bare (0001) face of ruthenium, reaction Hf(NEtMe)4 → C12H31HfN4* + H* (by C-H scission; Hf(NEtMe)4 = tetrakis(ethylmethylamido)hafnium) at a full inhibitor layer of trimethoxy(propyl)silane (bound by Si(nPr)(OMe)3 → SiC6H15O3* + ½ H2; 1.9 per nm²), 1.57 nm² supercell; r2SCAN+rVV10 (remark: not checked against measurements; the inhibitors move aside, over an unknown barrier); final-state energy with products adsorbed, relative to reactants at infinite separation -0.62 eV